First-principles data

## PbCdSn2S4 (space group Pm), neutral S vacancy (next to 4 Pb and 2 Sn), 32-atom cell, from the pure elements
LAK results
remark: doubtful: it includes the strain energy of another functional's geometry
formation energy: 1.89 eV

## Hf1 Sc1 Zr2(001) surface (space group Pnma, No. 62), film thickness 12.8 Å
DFT-r2SCAN results
⟨dNN⟩: 3.096 Å
distance between the top and bottom atomic planes of the slab: 11.22 Å
shortest interatomic distance d_min: 3.028 Å

## BaSrGeS4 (space group P21/m)
DFT-HSE06 results
onset energy of strong light absorption (abs. coeff. 10/μm): 4.475 eV
reflectance R at λ = 589 nm: 14.62 %
n(589 nm): 2.238
imaginary part of the refractive index at 589 nm: 0.000
n(193 nm): 2.811
imaginary part of the refractive index at 193 nm: 1.197

## In5AlN5As (space group P3m1), neutral In vacancy (site 4 of 5), 36-atom cell
DFT-r2SCAN results
remark: doubtful: a label or description may not fit the structure that was computed
average outward movement of the atoms coordinating the defect site: 0.001 Å
maximum displacement of a host atom from its unrelaxed position: 3.331 Å